Simulation summary

Q: What does DFT-HSE06 give for the (110) surface of IrAu8 (I4/mmm) (12.2 Å film) (remark: doubtful: it includes the strain energy of another functional's geometry)?
A: The surface energy is 0.98 J/m2.

Q: What does PET-OMAD-S+D3(BJ) (machine-learned potential) give for GaIn₄As₃Sb₂ (010) (No. 8) (t_film = 8.7 Å)?
A: The surface energy is 0.70 J/m2.

Task: estimate the DFT-PBEsol result for InLa₂Ge (010) (No. 38) (t_film = 4.6 Å).
Answer: surface energy 1.08 J/m2

Task: estimate the optPBE-vdW result for Ni₃RhSi₂ (110) (No. 26) (t_film = 9.6 Å) (remark: doubtful: it includes the strain energy of another functional's geometry).
Answer: surface energy 2.32 J/m2

Task: estimate the DFT-r2SCAN result for ordered Ge₀.₅Si₂.₅C (112̄0) (No. 156) (t_film = 6.7 Å).
Answer: surface energy 0.67 J/m2

Q: What does PET-MAD-S 1.6+D3(BJ) (machine-learned potential) give for Ga₆P₅As (101̄0) (No. 157) (t_film = 5.8 Å)?
A: The surface energy is 0.99 J/m2.

Q: What does DFT-r2SCAN give for Mo₃Nb₂Ti (110) (No. 123) (t_film = 4.5 Å)?
A: The surface energy is 2.61 J/m2.

Q: What does r²SCAN+SOC give for the (001) surface of ZrCuSi (Pnma) (3.6 Å film) (remark: doubtful: it includes the strain energy of another functional's geometry)?
A: The surface energy is 2.09 J/m2.

Q: What does DFT-PBEsol give for Cd₃Mg₂STe₄ (010) (No. 8) (t_film = 6.7 Å)?
A: The surface energy is 0.35 J/m2.

Task: estimate the mBEEF result for Fe₂LaSi (112̄0) (No. 160) (t_film = 5.9 Å) (remark: doubtful: it includes the strain energy of another functional's geometry).
Answer: surface energy 1.34 J/m2

Task: estimate the rMS-RPBEl result for ZrSrPI (112̄0) (No. 160) (t_film = 8.1 Å) (remark: doubtful: it includes the strain energy of another functional's geometry).
Answer: surface energy 0.44 J/m2

Q: What does DFT (LDA) give for Mn₂Ge (001) (No. 139) (t_film = 12.3 Å) (remark: doubtful: it includes the strain energy of another functional's geometry)?
A: The surface energy is 1.33 J/m2.